Sc3Co2Ga in P4/mmm, -3.6% uniaxial strain along [001] by HSE06 → density of states within about 0.2 eV of the Fermi energy 0.347 states/eV per atom, spin polarization near E$_{F}$ 31.11 %, highest spin magnetic moment among all atomic sites 1.673 μB, uniaxial normal stress (compression negative) -5.027 GPa
Ni4InGe3 in Im-3m by r2SCAN → density of states within about 0.2 eV of the Fermi energy 0.450 states/eV per atom
Mn2GaGe in I4mm by PBEsol → density of states within about 0.2 eV of the Fermi energy 0.621 states/eV per atom, mean magnitude of the group velocity on the Fermi surface 1.985 10⁵ m/s, spin polarization near E$_{F}$ 4.70 %, G$_{H}$ 105.4 GPa, polycrystalline Young's modulus (Hill) 260.9 GPa, elastic stiffness constant C$_{11}$ 310.4 GPa
Nb$_{2}$Mo$_{3}$N$_{5}$ in P$\bar{6}$m2, at the lattice parameters of W$_{2}$Mo$_{3}$N$_{5}$ by optB88-vdW → density of states within about 0.2 eV of the Fermi energy 0.376 states/eV per atom
MoW$_{3}$ in P2/m by optB88-vdW → density of states within about 0.2 eV of the Fermi energy 0.510 states/eV per atom, mean magnitude of the group velocity on the Fermi surface 7.304 10⁵ m/s
ZrCu$_{2}$Ga in Fm$\bar{3}$m, under uniaxial strain of -2.25% in the [111] direction by LDA → density of states within about 0.2 eV of the Fermi energy 0.290 states/eV per atom, mean magnitude of the group velocity on the Fermi surface 7.527 10⁵ m/s, strain energy 4.678 meV atom⁻¹, uniaxial normal stress (compression negative) -4.867 GPa
Ta$_{2}$Ir in I4/mmm, at the lattice parameters of Zr$_{2}$Ir by optPBE-vdW → density of states within about 0.2 eV of the Fermi energy 1.142 states/eV per atom, mean magnitude of the group velocity on the Fermi surface 3.757 10⁵ m/s
In$_{2}$Ga$_{2}$N$_{3}$Sb in R3m by v2-sregTM → density of states within about 0.2 eV of the Fermi energy 0.133 states/eV per atom
AlBAsSb in R3m, external pressure of 2 GPa by PBEsol → density of states within about 0.2 eV of the Fermi energy 0.318 states/eV per atom, mean magnitude of the group velocity on the Fermi surface 9.502 10⁵ m/s
La$_{2}$TiTe in R$\bar{3}$m, at the lattice parameters of La$_{2}$IrTe by v2-sregTM → density of states within about 0.2 eV of the Fermi energy 1.181 states/eV per atom, mean magnitude of the group velocity on the Fermi surface 2.165 10⁵ m/s, spin polarization near E$_{F}$ 34.97 %, highest spin magnetic moment among all atomic sites 1.357 μB
epsilon1-Cu$_{3}$Ge, (010) in-plane biaxial strain of +3% by LDA → density of states within about 0.2 eV of the Fermi energy 0.283 states/eV per atom
ZrIrCoAl in F$\bar{4}$3m, (001) in-plane biaxial strain of +1.2% by PBEsol+SOC → density of states within about 0.2 eV of the Fermi energy 0.376 states/eV per atom, highest spin magnetic moment among all atomic sites 0.964 μB, maximum absolute local orbital moment 0.019 μB
2H-TaTe$_{2}$ by vdW-DF2 → density of states within about 0.2 eV of the Fermi energy 1.056 states/eV per atom
Ti3MoIr2 in Cmmm, +1% biaxial strain in the (001) plane by PBEsol → density of states within about 0.2 eV of the Fermi energy 0.402 states/eV per atom, strain energy 3.062 meV atom⁻¹, mean in-plane stress σ$_{∥}$ (positive = tensile) 3.569 GPa
Ta6O in C2/m by r2SCAN → density of states within about 0.2 eV of the Fermi energy 0.490 states/eV per atom
CoSi in Pnma, +2.4% (001) biaxial strain, out-of-plane dimension fixed by optB88-vdW → density of states within about 0.2 eV of the Fermi energy 0.738 states/eV per atom, strain energy 17.46 meV atom⁻¹, mean in-plane stress σ$_{∥}$ (positive = tensile) 9.132 GPa